Computed values

| Crystal | Space group | Method | Result |
|---|---|---|---|
| monoclinic Li3Dy2TmSe6 | C2/m | r²SCAN | electron effective mass for density of states calculations 1.2 m0; effective density of states at the conduction band edge at 300 K 3.1e+19 per cm³; energy separation to the next conduction band 0.57 eV; m_h* 0.77 m0; hole density-of-states effective mass 2.2 m0; N_v at 300 K 8.1e+19 per cm³ |
| Ba3OsO7 | P4/mbm | HSE06 | computed electronic band gap 1.10 eV |
| Au2InSb | P-6m2 | r²SCAN | computed band gap in the presence of spin-orbit coupling 0.00 eV |
| hexagonal Zr3RhAu2Al3 | P-62m | r²SCAN | average imaginary part of the interband relative permittivity (800–2500 nm) 32 |
| monoclinic RhTh4Se2S | P2/m | r2SCAN+rVV10 | ΔH_f -1.64 eV/atom |
| orthorhombic SrB2S3O13 | Pnma | r²SCAN | electron effective mass for density of states calculations 0.58 m0; effective density of states at the conduction band edge at 300 K 1.1e+19 per cm³; energy separation to the next conduction band 0.35 eV; m_h* 8.2 m0; hole density-of-states effective mass 15 m0; N_v at 300 K 1.4e+21 per cm³ |
| cubic Fr2RbYbF6 | Fm-3m | r²SCAN | volume 22.4 Å^3/atom |
| orthorhombic ScSn5 | Cmmm | r²SCAN | real permittivity ε′ at 633 nm -20; ε″(633 nm) 27 |